First-principles data

amorphous SiO2 surface with an OH density of 4.1 nm⁻², reaction O-H* + Ru(PhEt)(Et-chd) → O-Ru(PhEt)(Et-chd·H)* (Ru(PhEt)(Et-chd) = (1-ethyl-1,4-cyclohexadiene)(ethylbenzene)ruthenium) at a full inhibitor layer of (dimethylamino)trimethylsilane (bound by SiMe3(NMe2) + H* → SiC3H9* + C2H7N; 2.8 per nm²), less one molecule per cell,, cell footprint 1.45 nm², gas pressure set to 10 Pa | transition-state theory on ωB97M-V//r²SCAN+rVV10 (remark: not checked against measurements; an unconfirmed saddle; one patch of a glass that a learned potential made; the product can fall back, so it assumes a further step that takes 1 s; the slab has a lower form; with estimated vibrations) | log10 of the net rate per site in s⁻¹, ignoring competing reactions (150 °C): -14.1 | log10 of the net rate per site in s⁻¹, ignoring competing reactions (250 °C): -14.6 | log10 of the net rate per site in s⁻¹, ignoring competing reactions (350 °C): -14.9